{"formula": "C2O7Ti2", "sg": "P2/m, monoclinic", "xc": "r2SCAN, of the electrons alone, at long wavelengths", "birefringence magnitude": 0.287, "optical refractive index": 1.962}
{"formula": "FeH6Y2", "sg": "Fm-3m, cubic", "xc": "DFT-r2SCAN", "site magnetic moment (max.) [μB]": 1.19, "μ0M [T]": 0.28, "absolute spin polarisation at the Fermi level [%]": 41, "lowest energy among non-FM spin configurations, referenced to FM [meV per magnetic atom]": 11.6}
{"formula": "KIn2F7", "sg": "Cmmm", "xc": "DFT-HSE06", "theoretical VBM–CBM gap [eV]": 6.2}
{"formula": "lanarkite-type MoO5Pb2", "xc": "r2SCAN+rVV10", "minimum optical phonon frequency at q = 0 [cm⁻¹]": 40, "frequency of the highest optical mode at the Γ point (LO–TO splitting included) [cm⁻¹]": 916, "smallest principal static dielectric constant": 11.73}
{"formula": "CuKO", "sg": "Pnma, orthorhombic", "xc": "DD-r2SCANH with spin-orbit coupling", "energy by which the lowest direct gap exceeds the band gap with the DD-r2SCANH functional [eV]": 0.00}
{"formula": "Ca4Li2O9Si2", "sg": "I-42m, tetragonal", "xc": "r2SCAN, static, by perturbation theory", "static powder d_eff [pm/V]": 0.95, "largest static nonlinear optical coefficient d for parallel polarisations [pm/V]": 1.30}
{"formula": "B19 Mg0.5Cd0.5", "xc": "DFT-PBEsol", "logarithmic average phonon frequency ω_log [meV]": 11.7, "λ × mean-squared phonon energy [meV²]": 77}
{"formula": "BaGaLaO4", "sg": "I4mm, tetragonal", "xc": "r2SCAN, of the electrons alone, at long wavelengths", "optical refractive index": 2.111, "birefringence magnitude": 0.055}
{"formula": "AuCa", "sg": "Pnma, orthorhombic", "xc": "DFT-r2SCAN", "magnetic moment per atom [μB/atom]": 0.0}
{"formula": "Bi2F7Rb", "sg": "Cmmm, orthorhombic", "xc": "DFT-r2SCAN", "formation energy [eV per atom]": -2.7}
{"formula": "Ru3OsSi4", "sg": "R3", "xc": "DFT-r2SCAN", "cell volume per atom [Å³/atom]": 13}
{"formula": "AsBNb2", "sg": "P63/mmc, hexagonal", "xc": "DFT-PBEsol", "logarithmic average phonon frequency ω_log [meV]": 28.9, "λ × mean-squared phonon energy [meV²]": 502}
{"formula": "AsCs3O4", "sg": "R3m, rhombohedral", "xc": "DFT-r2SCAN", "theoretical VBM–CBM gap [eV]": 4.2}
{"formula": "LiO2Sb", "sg": "C2/c, monoclinic", "xc": "r2SCAN+rVV10 with independent particles and HSE06's gap", "ion-clamped dielectric constant within the independent-particle approximation (IPA)": 4.06, "reciprocal dispersive power": 15.2, "difference in optical absorption threshold between polarizations [eV]": 0.62, "photovoltaic efficiency limit for an absorber thickness of 500 nm [%]": 2.6, "absorption coefficient at 589 nm [per μm]": 0.00}
{"formula": "NbPd2", "sg": "Immm, orthorhombic", "xc": "DFT-r2SCAN", "cell volume per atom [Å³/atom]": 16}
{"formula": "CoGe2H7Mg6", "sg": "P-3m1, trigonal", "xc": "DFT-r2SCAN", "magnetic moment per atom [μB/atom]": 0.0}
{"formula": "CoTe2", "sg": "Pa-3", "expt.": "CoTe2 (marcasite, Pnnm): density = 8 g/cm³ (from X-ray cell), cohesive energy = 3.1 eV per atom (atomization enthalpy at 298 K, emf cell)", "xc": "DFT-r2SCAN", "theoretical density [g/cm^3]": 8.05, "cohesive energy Ec [eV per atom]": 3.23, "D(EF) [per eV per atom]": 0.268}
{"formula": "B2K3Nb3O12", "sg": "P-62m, hexagonal", "xc": "r2SCAN+rVV10", "theoretical density [g/cm^3]": 3.87, "decomposition energy ΔEd (compound minus competing phases) [meV atom⁻¹]": 5, "cohesive energy Ec [eV per atom]": 6.28}
{"formula": "CoLiO2", "sg": "R3m, rhombohedral", "xc": "r2SCAN+U", "static dielectric constant κ": 14}
{"formula": "AuLuO2", "sg": "R-3m, rhombohedral", "xc": "DFT-r2SCAN", "static dielectric constant κ": 11}
{"formula": "H2O4RbTa", "sg": "Pnma, orthorhombic", "xc": "DFT-r2SCAN", "theoretical density [g/cm^3]": 6.12, "decomposition energy ΔEd (compound minus competing phases) [meV atom⁻¹]": 4, "cohesive energy Ec [eV per atom]": 5.27}
{"formula": "Li2Cd3SiSb4", "sg": "I-42m", "xc": "DFT-r2SCAN", "formation energy [eV per atom]": -0.3}
{"formula": "ZnB28N28", "sg": "P321", "xc": "r2SCAN+D4", "theoretical density [g/cm^3]": 2.04, "decomposition energy ΔEd (compound minus competing phases) [meV atom⁻¹]": 36}
{"formula": "Sr2MgCd2", "sg": "C2/m", "xc": "DFT-r2SCAN", "formation energy [eV per atom]": -0.1}
{"formula": "Br2NNb", "sg": "P4bm, tetragonal", "xc": "r2SCAN+rVV10", "theoretical density [g/cm^3]": 4.34, "decomposition energy ΔEd (compound minus competing phases) [meV atom⁻¹]": 383, "cohesive energy Ec [eV per atom]": 4.31}
{"formula": "S2Sb", "sg": "C2/m, monoclinic", "xc": "r2SCAN+rVV10", "formation energy [eV per atom]": -0.2}
{"formula": "I", "sg": "Cmcm, orthorhombic", "xc": "r2SCAN+rVV10, from the optical spectrum", "free-carrier plasma energy [eV]": 5.94}
{"formula": "BaAuPb3", "sg": "C2/m", "xc": "DFT-r2SCAN", "theoretical VBM–CBM gap [eV]": 0.0}
{"formula": "SnY", "sg": "Cmcm, orthorhombic", "xc": "DFT-r2SCAN", "theoretical density [g/cm^3]": 6.26, "decomposition energy ΔEd (compound minus competing phases) [meV atom⁻¹]": -17, "cohesive energy Ec [eV per atom]": 4.54, "D(EF) [per eV per atom]": 0.53}
{"formula": "CaIn4I2Br4", "sg": "P4/mnc", "xc": "r2SCAN+rVV10", "theoretical VBM–CBM gap [eV]": 1.4}
{"formula": "CMgN2", "sg": "R-3m, rhombohedral", "xc": "DFT-r2SCAN", "maximum eigenvalue of the hole effective-mass tensor [mₑ]": 1.68, "vertical energy spacing from the valence band edge to the next band below [eV]": 0.00, "closest approach in energy of the next band to the lowest conduction band in the vicinity of the CBM [eV]": 3.02, "minimum energy spacing between the highest and second-highest valence bands near the band edge [eV]": 0.00}
{"formula": "LaSnZn", "sg": "P-6m2, hexagonal", "xc": "DFT-r2SCAN", "cell volume per atom [Å³/atom]": 26}